Calculations on BaPt₂S₃ (#92) (at 300 K) with DFT-r2SCAN yield a cubic forces at classical thermal displacements percent of harmonic of 16, a four phonon percent of heat carrying phonons scattering of 11 and a tunnelling percent of conductivity of 17.